First-principles data

| compound | symmetry | theory | static dielectric constant |
|---|---|---|---|
| BaAc2Te4 | I-42d | r2SCAN+rVV10 | 17.0 |